Computed values

Bi12GeO20 [I23], Sb on Ge's site, in the growth that favours it most / r2SCAN with HSE06 band edges / formation energy with Fermi level in mid gap: 0.10 eV
rock-salt lead monotelluride, Co on the Pb site, in the growth that favours it most / r2SCAN+rVV10 with HSE06 band edges (remark: further charges may be stable) / formation energy with Fermi level in mid gap: 1.30 eV
Ba2HfO4 [I4/mmm, No. 139], Mn on the Hf site, in the growth that favours it most / r2SCAN with HSE06 band edges (remark: further charges may be stable) / formation energy with Fermi level in mid gap: 0.36 eV
AgZn2AlSe4 [I-42m, No. 121], Mn on the Zn site, in the growth that favours it most / r2SCAN with HSE06 band edges (remark: further charges may be stable) / formation energy with Fermi level in mid gap: -0.02 eV
barium zirconium oxide [R-3c, No. 167], vanadium on the Zr site, in the growth that favours it most / r2SCAN with HSE06 band edges / formation energy with Fermi level in mid gap: 0.55 eV
IGZO [R3m, No. 160], H on the O site, site 3a at 0 0 0.36, in the growth that favours it most / r2SCAN with HSE06 band edges (remark: further charges may be stable) / formation energy with Fermi level in mid gap: -0.04 eV
WSb2O6 [P-1, No. 2], Nb on the W site, site 2i at 0.27 0.77 -0.0, in the growth that favours it most / r2SCAN with HSE06 band edges (remark: further charges may be stable) / formation energy with Fermi level in mid gap: 0.75 eV
CrVO4-type indium orthophosphate, Mg on the In site, in the growth that favours it most / r2SCAN with HSE06 band edges (remark: further charges may be stable) / formation energy with Fermi level in mid gap: 0.62 eV
ordered Mg0.5Cd0.5O [R3m, No. 160], Cl on the O site, site 3a at 0 0 0.37, in the growth that favours it most / r2SCAN with HSE06 band edges (remark: further charges may be stable) / formation energy with Fermi level in mid gap: -0.13 eV
matlockite-type neodymium oxide chloride, N on the O site, in the growth that favours it most / r2SCAN with HSE06 band edges / formation energy with Fermi level in mid gap: 1.22 eV
HgCd2Te3 [Cmc21], Mn on Cd's site, in the growth that favours it most / r2SCAN+rVV10 with HSE06 band edges / formation energy with Fermi level in mid gap: 0.06 eV
2H-tungsten(IV) selenide, B in an interstitial position, in the growth that favours it most / r2SCAN+rVV10 with HSE06 band edges (remark: further charges may be stable) / formation energy with Fermi level in mid gap: 3.16 eV
Y4Ti3GeO14 [R-3m], Al on Ge's site, in the growth that favours it most / r2SCAN with HSE06 band edges / formation energy with Fermi level in mid gap: 0.30 eV
BaAgP3O9 [P2_12_12_1, No. 19], La on the Ba site, in the growth that favours it most / r2SCAN with HSE06 band edges (remark: further charges may be stable) / formation energy with Fermi level in mid gap: 1.88 eV
Sr2CaO3 [P-3m1, No. 164], Eu on the Ca site, in the growth that favours it most / r2SCAN with HSE06 band edges / formation energy with Fermi level in mid gap: -0.57 eV
Ca5Ge3O11 [P-1, No. 2], Sb on the Ge site, site 2i at 0.21 0.21 0.02, in the growth that favours it most / r2SCAN with HSE06 band edges / formation energy with Fermi level in mid gap: 0.79 eV
C17H17O5P [P2_1, No. 4], Cl on the O site, site 2a at 0.13 0.66 0.6, in equilibrium with the phases into which the crystal would decompose / r2SCAN+rVV10 with HSE06 band edges (remark: further charges may be stable) / formation energy with Fermi level in mid gap: 0.24 eV
Sr2AlGeP [P2_1/m, No. 11], Gd on the Sr site, site 2e at 0.23 0.25 0.96, in the growth that favours it most / r2SCAN+rVV10 with HSE06 band edges (remark: further charges may be stable) / formation energy with Fermi level in mid gap: 0.57 eV
PdTiO4 [I4_1md, No. 109], Ti self-interstitial, in equilibrium with the phases into which the crystal would decompose / r2SCAN with HSE06 band edges (remark: further charges may be stable) / formation energy with Fermi level in mid gap: 1.61 eV
Li4InAsO6 [C2, No. 5], antisite In on the As sublattice, in the growth that favours it most / r2SCAN with HSE06 band edges / formation energy with Fermi level in mid gap: -0.35 eV
tungsten(VI) oxytetrafluoride [I4, No. 79], vanadium on the W site, in the growth that favours it most / r2SCAN+rVV10 with HSE06 band edges / formation energy with Fermi level in mid gap: 1.94 eV
AlN [F-43m], Ti on Al's site, in the growth that favours it most / r2SCAN with HSE06 band edges (remark: further charges may be stable) / formation energy with Fermi level in mid gap: 0.50 eV
gallium orthoniobate [C2/m, No. 12], F on the O site, site 4i at 0.14 0 0.02, in the growth that favours it most / r2SCAN with HSE06 band edges (remark: further charges may be stable) / formation energy with Fermi level in mid gap: -0.74 eV
Sr6ZrO8 [Fm-3m, No. 225], vanadium on the Zr site, in the growth that favours it most / r2SCAN with HSE06 band edges / formation energy with Fermi level in mid gap: 0.96 eV
zinc monoxide [F-43m, No. 216], Cl on the O site, in the growth that favours it most / r2SCAN with HSE06 band edges (remark: further charges may be stable) / formation energy with Fermi level in mid gap: -0.38 eV
ordered Mg0.25Cd0.75O [Pmmm, No. 47], Cl on the O site, site 2s at 0.5 0 0.22, in the growth that favours it most / r2SCAN with HSE06 band edges (remark: further charges may be stable) / formation energy with Fermi level in mid gap: 0.30 eV
Sn2TeSe6 [C2/m, No. 12], N on the Se site, site 4i at 0.17 0 0.09, in the growth that favours it most / r2SCAN+rVV10 with HSE06 band edges / formation energy with Fermi level in mid gap: 3.32 eV
spinel ZnSc2O4, Mg on the Sc site, in the growth that favours it most / r2SCAN with HSE06 band edges / formation energy with Fermi level in mid gap: 0.08 eV
lead(II) titanate [C2/c, No. 15], Ni on the Ti site, site 4e at 0 0.7 0.25, in the growth that favours it most / r2SCAN with HSE06 band edges (remark: further charges may be stable) / formation energy with Fermi level in mid gap: 0.64 eV
ordered Sc0.25Ga0.75N [Cm, No. 8], Zr on the Sc site, in the growth that favours it most / r2SCAN with HSE06 band edges (remark: further charges may be stable) / formation energy with Fermi level in mid gap: -0.29 eV
Hf3O3N2 [Cmcm, No. 63], antisite O on the N sublattice, in the growth that favours it most / r2SCAN with HSE06 band edges (remark: further charges may be stable) / formation energy with Fermi level in mid gap: -0.24 eV
Mg2Ge3O8 [C2/m, No. 12], Sb on the Ge site, site 4h at 0 0.26 0.5, in the growth that favours it most / r2SCAN with HSE06 band edges / formation energy with Fermi level in mid gap: 0.31 eV